1. O_i near the a-Al2O3/a-InGaZn4O7 interface, 2.3 Å from interface 2 in a-Al2O3, bonded to 3 Al for q = 0 and to 3 Al for q = -2: TASK (remark: one site in one model; the defect moves or rebonds away from this site; not converged with the cell's size; the same calculation in HSE06 missed its lab check) transition level above valence band of amorphous InGaZn4O7 (0/-2) 0.55 eV
2. V_O with 2 added H near the a-HfO2/a-InGaZn4O7 interface, at a depth of 6.7 Å in amorphous InGaZn4O7 from interface 1: TASK (remark: one site in one model; the glass itself may hold the carrier; the passivant doesn't stay bonded at the defect; includes a wider rearrangement of the stack; the same calculation in HSE06 missed its lab check) transition level above valence band of amorphous InGaZn4O7 (+4/+2) 1.77 eV